Compound & Symmetry & System & Method & Remark & Result \\
\hline
monoclinic HfO$_{2}$ & - & magnesium–niobium defect pair (Mg$_{\mathrm{Hf}}$–Nb$_{\mathrm{Hf}}$), charge 0, spin 1/2, about C1 symmetry, nucleus: O with 3 Hf at 2.03 to 2.16 Å, 2.88 Å from the atom with the most spin & DD-PBE0 on HSE06 geometries & this charge is never the stable one & ¹⁷O A$_{iso}$ -4.42 MHz; anisotropic ¹⁷O hyperfine coupling constant b (A∥ = a + 2b) -5.24 MHz; ¹⁷O NQCC -0.95 MHz; net spin within the atom's Voronoi cell 0.029 electrons \\
alpha-Al$_{2}$O$_{3}$ & R$\bar{3}$c & silicon–silicon defect pair (Si$_{\mathrm{Al}}$–Si$_{\mathrm{Al}}$), charge +1, spin 1/2, about C1 symmetry, nucleus: O with 1 Si at 1.73 Å and 3 Al at 1.89 to 2.07 Å, 1.73 Å from the atom with the most spin & HSE & this charge is never the stable one & ¹⁷O A$_{iso}$ -92.8 MHz; anisotropic ¹⁷O hyperfine coupling constant b (A∥ = a + 2b) -8.06 MHz; net spin within the atom's Voronoi cell 0.053 electrons; atomic s spin population ρ$_{s}$ (PAW sphere) 0.010 electrons; atomic p spin population ρ$_{p}$ (PAW sphere) 0.034 electrons \\